Simulation summary

[PBEsol+U] (110)-oriented cubic GdCu2In surface (space group Fm-3m, #225), 9.3 Å thick layer: density of states within about 0.2 eV of the Fermi energy = 0.600 states/eV per atom, spin polarisation near the Fermi level = 1.94 %, maximum spin magnetic moment on a single atom = 6.974 μB
[DFT-r2SCAN] (010)-oriented orthorhombic Ba2PtAuAl4 surface (space group Amm2, #38), 6.4 Å thick layer: density of states within about 0.2 eV of the Fermi energy = 0.511 states/eV per atom
[rMS-RPBEl] (0001)-oriented rhombohedral V4Mo3 surface (space group R-3m, #166), 12.4 Å thick layer: density of states within about 0.2 eV of the Fermi energy = 0.964 states/eV per atom
[HSEsol] YNi2Ge (space group P63/mmc), (10-10) surface, 10.5 Å film: density of states within about 0.2 eV of the Fermi energy = 0.459 states/eV per atom
[DFT-r2SCAN] (11-20)-oriented rhombohedral Ru2RhCoAl4 surface (space group R3m, #160), 6.2 Å thick layer: density of states within about 0.2 eV of the Fermi energy = 0.659 states/eV per atom
[HSEsol] (100)-oriented tetragonal MgLaY surface (space group I4mm, #107), 5.6 Å thick layer: density of states within about 0.2 eV of the Fermi energy = 0.952 states/eV per atom
[r2SCAN+rVV10] (010)-oriented orthorhombic Ir2NiCu2Al5 surface (space group Amm2, #38), 4.2 Å thick layer: density of states within about 0.2 eV of the Fermi energy = 0.465 states/eV per atom
[DFT-PBEsol] (010)-oriented orthorhombic ZrTi2WN2 surface (space group Amm2, #38), 6.9 Å thick layer: density of states within about 0.2 eV of the Fermi energy = 0.872 states/eV per atom